{"compound": "YSc3Ni4", "space_group": "#166", "method": "HISS", "density of states within about 0.4 eV of the Fermi level [states/eV per atom]": 0.477}
{"compound": "VRh3Ga2", "space_group": "#123", "system": "In-on-Ga substitution, substituted fraction x = 1/8", "method": "DFT (LDA)", "density of states within about 0.4 eV of the Fermi level [states/eV per atom]": 0.623}